compound, symmetry, theory, result
Li₂HgZrF₈, I4̄, r2SCAN, "effective hole mass parallel to the ab plane 16 mₑ; m*h,∥c 41 mₑ"
V₆Mo₅Sn, Immm, r2SCAN, number of electrons in occupied 3d states per V atom 3.9; mean energy of the filled vanadium 3d states measured from the Fermi level -1.77 eV; number of electrons in occupied 4d states per Mo atom 5.4; mean energy of the filled molybdenum 4d states measured from the Fermi level -2.26 eV; number of electrons in occupied 5s states per Sn atom 1.3; mean energy of the filled tin 5s states measured from the Fermi level -8.84 eV
TlGeCl₃, P2₁/m, r2SCAN+rVV10, electron band mass 1.00 mₑ
Gd6SeO12, R-3, HSE06, theoretical energy band gap 3.7 eV
Zr3PtP, Cmcm, r2SCAN, K0 137 GPa
Ba2LaPaO6, P21/c, r2SCAN, me* (DOS) 14 mₑ; effective density of states at the conduction band edge at 300 K 1.4e+21 cm^-3; E_CB2 − E_CB1 0.00 eV; effective mass of holes 1.8 mₑ; DOS effective mass m*_DOS (holes) 2.4 mₑ; effective density of states at the valence band edge at 300 K 9.4e+19 cm^-3
AgC3N2H6S, P-1, r2SCAN+rVV10, theoretical energy band gap 3.4 eV
B2 HoRh, -, r2SCAN, unscreened free-electron (Drude) plasma energy 4.79 eV; −Re(ε)/Im(ε) at a wavelength of 633 nm 0.62; absorptance averaged over the solar spectrum in the opaque limit 40 %; daylight transmission at 10 nm thickness 46 %; mean interband ε″ (800–2500 nm) 34
PtIrSe₄, P2/m, r2SCAN+rVV10, R(450 nm) 47 %; R(550 nm) 45 %; R(633 nm) 44 %; R(650 nm) 44 %
VSiTe₃, P1̄, r2SCAN+rVV10, average Bader volume per V atom 12.7 Å³; average Bader volume per Si atom 15.9 Å³; average Bader volume per Te atom 36.4 Å³
BaSnF6, Fm-3m, r2SCAN, K0 43 GPa
Tutton salt Cs₂Mn(SeO₄)₂·6H₂O, -, r2SCAN+U, hole eff. mass (10° from a) 29 mₑ